Relaxed structures from a DFT study of CHC adsorbed on Ru(10-15) precovered with 8.9 O per nm²

They can include metastable forms and reference structures, such as a clean host or a free molecule. Learned potentials proposed many of the starting structures, and made any amorphous part.

A slab (C2HO12Ru80), relaxed in rev-vdW-DF2 with the first 40 atoms held:
95
Lattice="12.5651 0 0 -1.1695 10.7792 0 0 0 22.5" pbc="T T F"
Ru 6.883 0.747 6
Ru 6.591 3.442 6
Ru 6.299 6.136 6
Ru 6.006 8.831 6
Ru 0.308 0.034 6.134
Ru 0.016 2.728 6.134
Ru -0.276 5.423 6.134
Ru -0.569 8.118 6.134
Ru 4.544 1.856 6.804
Ru 4.252 4.551 6.804
Ru 3.96 7.246 6.804
Ru 3.667 9.941 6.804
Ru 10.535 1.143 6.937
Ru 10.242 3.838 6.937
Ru 9.95 6.533 6.937
Ru 9.657 9.227 6.937
Ru 2.498 0.271 7.607
Ru 2.205 2.966 7.607
Ru 1.913 5.661 7.607
Ru 1.621 8.355 7.607
Ru 8.196 2.252 7.741
Ru 7.903 4.947 7.741
Ru 7.611 7.642 7.741
Ru 7.318 10.337 7.741
Ru 0.159 1.381 8.411
Ru -0.134 4.075 8.411
Ru -0.426 6.77 8.411
Ru -0.718 9.465 8.411
Ru 6.149 0.667 8.544
Ru 5.857 3.362 8.544
Ru 5.564 6.057 8.544
Ru 5.272 8.752 8.544
Ru 10.385 2.49 9.214
Ru 10.092 5.185 9.214
Ru 9.8 7.88 9.214
Ru 9.508 10.574 9.214
Ru 3.81 1.777 9.348
Ru 3.518 4.471 9.348
Ru 3.225 7.166 9.348
Ru 2.933 9.861 9.348
Ru 8.34 0.913 9.997
Ru 8.059 3.598 9.996
Ru 7.761 6.288 9.993
Ru 7.48 8.991 10.014
Ru 1.746 0.197 10.118
Ru 1.494 2.874 10.145
Ru 1.2 5.59 10.148
Ru 0.877 8.268 10.093
Ru 5.98 2.007 10.806
Ru 5.668 4.704 10.822
Ru 5.377 7.399 10.818
Ru 5.09 10.106 10.812
Ru 11.971 1.299 10.915
Ru 11.684 3.989 10.921
Ru 11.379 6.693 10.925
Ru 11.111 9.382 10.962
Ru 3.972 0.451 11.555
Ru 3.639 3.144 11.588
Ru 3.368 5.792 11.618
Ru 3.108 8.493 11.609
Ru 9.701 2.426 11.834
Ru 9.416 5.103 11.831
Ru 9.101 7.807 11.824
Ru 8.796 10.495 11.816
Ru 1.386 4.239 12.357
Ru 1.034 6.932 12.405
Ru 0.771 9.647 12.431
Ru 1.657 1.514 12.465
Ru 7.246 3.516 12.479
Ru 6.93 6.199 12.496
Ru 6.61 8.901 12.497
Ru 7.465 0.822 12.553
O 9.313 1.014 13.219
Ru 11.976 2.671 13.177
Ru 11.664 5.337 13.165
O 8.748 6.399 13.23
O 8.384 9.094 13.213
Ru 11.057 10.727 13.217
Ru 5.275 1.899 13.35
O 9.05 3.71 13.254
Ru 11.297 8.13 13.296
O 2.042 8.368 13.29
Ru 4.436 10.122 13.348
C 3.076 0.337 13.383
Ru 5.042 4.642 13.371
Ru 4.791 7.287 13.378
O 0.408 4.149 14.093
O -0.058 6.856 14.121
O 0.574 1.423 14.188
C 4.057 0.447 14.36
O 10.607 9.377 14.505
O 4.534 8.739 14.636
O 4.975 3.213 14.673
O 4.913 5.969 14.75
H 3.922 0.43 15.448

A slab (C2HO12Ru80), relaxed in rev-vdW-DF2 with the first 40 atoms held:
95
Lattice="12.5651 0 0 -1.1695 10.7792 0 0 0 22.5" pbc="T T F"
Ru 6.883 0.747 6
Ru 6.591 3.442 6
Ru 6.299 6.136 6
Ru 6.006 8.831 6
Ru 0.308 0.034 6.134
Ru 0.016 2.728 6.134
Ru -0.276 5.423 6.134
Ru -0.569 8.118 6.134
Ru 4.544 1.856 6.804
Ru 4.252 4.551 6.804
Ru 3.96 7.246 6.804
Ru 3.667 9.941 6.804
Ru 10.535 1.143 6.937
Ru 10.242 3.838 6.937
Ru 9.95 6.533 6.937
Ru 9.657 9.227 6.937
Ru 2.498 0.271 7.607
Ru 2.205 2.966 7.607
Ru 1.913 5.661 7.607
Ru 1.621 8.355 7.607
Ru 8.196 2.252 7.741
Ru 7.903 4.947 7.741
Ru 7.611 7.642 7.741
Ru 7.318 10.337 7.741
Ru 0.159 1.381 8.411
Ru -0.134 4.075 8.411
Ru -0.426 6.77 8.411
Ru -0.718 9.465 8.411
Ru 6.149 0.667 8.544
Ru 5.857 3.362 8.544
Ru 5.564 6.057 8.544
Ru 5.272 8.752 8.544
Ru 10.385 2.49 9.214
Ru 10.092 5.185 9.214
Ru 9.8 7.88 9.214
Ru 9.508 10.574 9.214
Ru 3.81 1.777 9.348
Ru 3.518 4.471 9.348
Ru 3.225 7.166 9.348
Ru 2.933 9.861 9.348
Ru 8.34 0.903 9.997
Ru 8.04 3.594 10.02
Ru 7.75 6.297 10.008
Ru 7.458 8.987 10.009
Ru 1.788 0.195 10.119
Ru 1.477 2.901 10.133
Ru 1.191 5.569 10.143
Ru 0.91 8.276 10.124
Ru 5.989 2.026 10.823
Ru 5.71 4.707 10.778
Ru 5.412 7.396 10.835
Ru 5.102 10.097 10.818
Ru 11.973 1.3 10.938
Ru 11.664 3.996 10.915
Ru 11.393 6.689 10.929
Ru 11.094 9.383 10.932
Ru 3.92 0.426 11.599
Ru 3.667 3.129 11.569
Ru 3.338 5.845 11.591
Ru 3.052 8.522 11.611
Ru 9.687 2.398 11.824
Ru 9.411 5.117 11.823
Ru 9.112 7.811 11.832
Ru 8.814 10.503 11.842
Ru 1.651 1.528 12.34
Ru 1.105 6.928 12.342
Ru 0.813 9.632 12.336
Ru 7.524 0.827 12.484
Ru 1.425 4.235 12.504
Ru 6.614 8.889 12.528
Ru 7.195 3.501 12.625
Ru 6.966 6.207 12.601
Ru 11.948 2.659 13.174
O 9.097 3.688 13.214
Ru 11.679 5.341 13.164
O 8.849 6.436 13.246
Ru 11.384 8.052 13.159
O 8.437 9.098 13.244
Ru 11.079 10.737 13.168
O 9.327 1.012 13.262
Ru 5.209 1.945 13.373
Ru 4.937 4.617 13.353
Ru 4.671 7.357 13.364
Ru 4.413 10.032 13.362
C 3.043 3.58 13.47
O 0.648 1.42 14.089
O 6.81 4.838 14.075
O 0.099 6.828 14.061
O -0.189 9.518 14.064
O 0.286 4.121 14.169
C 3.854 3.095 14.47
O 4.44 6.011 14.644
O 5.164 0.589 14.688
O 4.426 8.698 14.718
H 3.707 3.054 15.553

A slab (C2HO12Ru80), relaxed in rev-vdW-DF2 with the first 40 atoms held:
95
Lattice="12.5651 0 0 -1.1695 10.7792 0 0 0 22.5" pbc="T T F"
Ru 6.883 0.747 6
Ru 6.591 3.442 6
Ru 6.299 6.136 6
Ru 6.006 8.831 6
Ru 0.308 0.034 6.134
Ru 0.016 2.728 6.134
Ru -0.276 5.423 6.134
Ru -0.569 8.118 6.134
Ru 4.544 1.856 6.804
Ru 4.252 4.551 6.804
Ru 3.96 7.246 6.804
Ru 3.667 9.941 6.804
Ru 10.535 1.143 6.937
Ru 10.242 3.838 6.937
Ru 9.95 6.533 6.937
Ru 9.657 9.227 6.937
Ru 2.498 0.271 7.607
Ru 2.205 2.966 7.607
Ru 1.913 5.661 7.607
Ru 1.621 8.355 7.607
Ru 8.196 2.252 7.741
Ru 7.903 4.947 7.741
Ru 7.611 7.642 7.741
Ru 7.318 10.337 7.741
Ru 0.159 1.381 8.411
Ru -0.134 4.075 8.411
Ru -0.426 6.77 8.411
Ru -0.718 9.465 8.411
Ru 6.149 0.667 8.544
Ru 5.857 3.362 8.544
Ru 5.564 6.057 8.544
Ru 5.272 8.752 8.544
Ru 10.385 2.49 9.214
Ru 10.092 5.185 9.214
Ru 9.8 7.88 9.214
Ru 9.508 10.574 9.214
Ru 3.81 1.777 9.348
Ru 3.518 4.471 9.348
Ru 3.225 7.166 9.348
Ru 2.933 9.861 9.348
Ru 8.051 3.611 9.989
Ru 7.753 6.29 10.003
Ru 7.452 8.982 9.984
Ru 1.758 0.181 10.132
Ru 8.379 0.907 10.053
Ru 1.48 2.896 10.112
Ru 0.882 8.29 10.131
Ru 1.203 5.572 10.153
Ru 5.975 2.015 10.792
Ru 5.694 4.687 10.842
Ru 5.372 7.405 10.842
Ru 5.105 10.097 10.819
Ru 11.967 1.298 10.929
Ru 11.694 4.002 10.891
Ru 11.387 6.685 10.932
Ru 11.101 9.352 10.912
Ru 3.982 0.459 11.58
Ru 3.624 3.144 11.597
Ru 3.364 5.799 11.614
Ru 3.092 8.504 11.632
Ru 9.709 2.382 11.751
Ru 9.415 5.126 11.819
Ru 9.11 7.795 11.831
Ru 8.786 10.54 11.765
Ru 1.648 1.546 12.343
Ru 1.311 4.18 12.372
Ru 1.033 6.877 12.436
Ru 7.561 0.782 12.52
Ru 7.311 3.521 12.546
Ru 6.93 6.189 12.516
Ru 6.672 8.938 12.484
Ru 0.701 9.709 12.543
Ru 12.147 0.054 13.215
Ru 11.946 2.562 13.21
O 9.21 3.671 13.198
Ru 11.65 5.345 13.175
Ru 11.324 8.041 13.202
O 8.488 9.188 13.216
O 8.732 6.397 13.264
O 2.013 8.355 13.28
C 3.04 0.453 13.39
Ru 5.216 1.913 13.42
Ru 4.995 4.641 13.375
Ru 4.805 7.327 13.388
Ru 4.413 10.077 13.355
O 7.123 2.069 13.951
O 0.341 4.088 14.117
O -0.027 6.793 14.17
O -0.458 9.52 14.231
C 4.046 0.44 14.36
O 11.939 1.31 14.646
O 4.632 3.278 14.64
O 4.881 5.993 14.734
O 4.472 8.734 14.672
H 3.908 0.394 15.448

A slab (C2HO12Ru80), relaxed in rev-vdW-DF2 with the first 40 atoms held:
95
Lattice="12.5651 0 0 -1.1695 10.7792 0 0 0 22.5" pbc="T T F"
Ru 6.883 0.747 6
Ru 6.591 3.442 6
Ru 6.299 6.136 6
Ru 6.006 8.831 6
Ru 0.308 0.034 6.134
Ru 0.016 2.728 6.134
Ru -0.276 5.423 6.134
Ru -0.569 8.118 6.134
Ru 4.544 1.856 6.804
Ru 4.252 4.551 6.804
Ru 3.96 7.246 6.804
Ru 3.667 9.941 6.804
Ru 10.535 1.143 6.937
Ru 10.242 3.838 6.937
Ru 9.95 6.533 6.937
Ru 9.657 9.227 6.937
Ru 2.498 0.271 7.607
Ru 2.205 2.966 7.607
Ru 1.913 5.661 7.607
Ru 1.621 8.355 7.607
Ru 8.196 2.252 7.741
Ru 7.903 4.947 7.741
Ru 7.611 7.642 7.741
Ru 7.318 10.337 7.741
Ru 0.159 1.381 8.411
Ru -0.134 4.075 8.411
Ru -0.426 6.77 8.411
Ru -0.718 9.465 8.411
Ru 6.149 0.667 8.544
Ru 5.857 3.362 8.544
Ru 5.564 6.057 8.544
Ru 5.272 8.752 8.544
Ru 10.385 2.49 9.214
Ru 10.092 5.185 9.214
Ru 9.8 7.88 9.214
Ru 9.508 10.574 9.214
Ru 3.81 1.777 9.348
Ru 3.518 4.471 9.348
Ru 3.225 7.166 9.348
Ru 2.933 9.861 9.348
Ru 8.326 0.91 9.983
Ru 8.061 3.598 10.011
Ru 7.758 6.284 10.002
Ru 7.452 8.979 10.005
Ru 1.759 0.214 10.112
Ru 1.159 5.557 10.103
Ru 0.9 8.271 10.143
Ru 1.467 2.887 10.198
Ru 5.957 2.013 10.818
Ru 5.689 4.706 10.807
Ru 5.407 7.409 10.797
Ru 5.065 10.095 10.79
Ru 11.975 1.283 10.926
Ru 11.655 4.004 10.924
Ru 11.365 6.657 10.947
Ru 11.102 9.393 10.93
Ru 3.653 3.1 11.604
Ru 3.388 5.828 11.638
Ru 3.093 8.539 11.591
Ru 3.997 0.43 11.657
Ru 8.768 10.494 11.681
Ru 9.631 2.364 11.818
Ru 9.318 5.132 11.79
Ru 9.021 7.811 11.765
Ru 1.595 1.546 12.433
Ru 1.307 4.241 12.434
Ru 0.983 7.024 12.448
Ru 0.685 9.521 12.422
Ru 7.586 0.87 12.46
Ru 6.747 8.936 12.494
Ru 7.426 3.464 12.616
Ru 7.001 6.125 12.648
Ru 11.842 2.661 13.145
Ru 11.329 8.081 13.172
Ru 10.854 10.711 13.211
O 2.841 0.259 13.274
O 2.273 5.747 13.299
Ru 4.827 7.288 13.309
C 9.406 9.292 13.321
Ru 5.333 2.01 13.372
Ru 5.033 4.675 13.351
Ru 11.486 5.388 13.352
Ru 4.52 10.002 13.367
O 8.64 2.155 13.591
O 8.386 4.982 13.552
C 8.308 8.575 13.781
O 0.612 8.253 14.012
O 0.435 1.325 14.113
O 0.168 4.149 14.116
O 6.001 6.098 14.427
O 10.7 6.633 14.409
O 5.277 0.577 14.636
O 4.799 3.333 14.651
H 8.258 7.999 14.715
O 4.511 8.588 14.654

A slab (O12Ru80), relaxed in rev-vdW-DF2 with the first 40 atoms held:
92
Lattice="12.5651 0 0 -1.1695 10.7792 0 0 0 22.5" pbc="T T F"
Ru 6.883 0.747 6
Ru 6.591 3.442 6
Ru 6.299 6.136 6
Ru 6.006 8.831 6
Ru 0.308 0.034 6.134
Ru 0.016 2.728 6.134
Ru -0.276 5.423 6.134
Ru -0.569 8.118 6.134
Ru 4.544 1.856 6.804
Ru 4.252 4.551 6.804
Ru 3.96 7.246 6.804
Ru 3.667 9.941 6.804
Ru 10.535 1.143 6.937
Ru 10.242 3.838 6.937
Ru 9.95 6.533 6.937
Ru 9.657 9.227 6.937
Ru 2.498 0.271 7.607
Ru 2.205 2.966 7.607
Ru 1.913 5.661 7.607
Ru 1.621 8.355 7.607
Ru 8.196 2.252 7.741
Ru 7.903 4.947 7.741
Ru 7.611 7.642 7.741
Ru 7.318 10.337 7.741
Ru 0.159 1.381 8.411
Ru -0.134 4.075 8.411
Ru -0.426 6.77 8.411
Ru -0.718 9.465 8.411
Ru 6.149 0.667 8.544
Ru 5.857 3.362 8.544
Ru 5.564 6.057 8.544
Ru 5.272 8.752 8.544
Ru 10.385 2.49 9.214
Ru 10.092 5.185 9.214
Ru 9.8 7.88 9.214
Ru 9.508 10.574 9.214
Ru 3.81 1.777 9.348
Ru 3.518 4.471 9.348
Ru 3.225 7.166 9.348
Ru 2.933 9.861 9.348
Ru 8.337 0.91 9.98
Ru 8.057 3.6 10.007
Ru 7.76 6.285 9.996
Ru 7.473 8.99 10.009
Ru 1.758 0.216 10.109
Ru 1.158 5.558 10.105
Ru 0.903 8.265 10.137
Ru 1.464 2.887 10.198
Ru 5.956 2.012 10.815
Ru 5.686 4.712 10.805
Ru 5.41 7.403 10.795
Ru 5.086 10.086 10.815
Ru 11.97 1.3 10.915
Ru 11.656 4.003 10.929
Ru 11.355 6.664 10.947
Ru 11.095 9.365 10.913
Ru 3.651 3.097 11.603
Ru 3.387 5.825 11.64
Ru 3.092 8.533 11.597
Ru 4 0.436 11.653
Ru 9.018 7.824 11.713
Ru 8.747 10.466 11.71
Ru 9.623 2.37 11.812
Ru 9.312 5.129 11.778
Ru 1.552 1.539 12.434
Ru 1.296 4.231 12.445
Ru 6.753 8.947 12.446
Ru 0.699 9.515 12.396
Ru 7.613 0.868 12.462
Ru 0.967 7.025 12.458
Ru 7.414 3.467 12.607
Ru 7.026 6.168 12.661
Ru 11.826 2.671 13.141
Ru 10.846 10.625 13.13
Ru 11.3 8.143 13.165
O 2.817 0.272 13.255
Ru 11.496 5.34 13.324
O 2.264 5.745 13.293
Ru 4.848 7.309 13.3
Ru 5.333 2.022 13.378
Ru 5.036 4.689 13.354
Ru 4.519 10.037 13.361
O 8.383 4.992 13.542
O 8.648 2.175 13.59
O 0.593 8.256 14.011
O 0.328 1.257 14.092
O 0.182 4.13 14.147
O 10.633 6.655 14.254
O 6.006 6.095 14.422
O 5.248 0.591 14.639
O 4.729 3.34 14.626
O 4.657 8.633 14.648
